First-principles data

Crystal & System & Method & Remark & Result \\
\hline
gaseous VCl3(NHtBu) & name: (tert-butylamido)trichlorovanadium & r2SCAN-D4//ωB97X-D3(BJ) & not checked against measurements & vertical first electron affinity 2.08 eV; EA (adiabatic) 2.61 eV; first VDE of the corresponding monoanion 2.93 eV \\
gaseous RuH(CO) & name: carbonylhydridoruthenium & r2SCAN-D4//ωB97X-D3(BJ) & not checked against measurements; this method's vertical and adiabatic electronic energies are in an impossible order, so at least one is poor & vertical first electron affinity 0.92 eV \\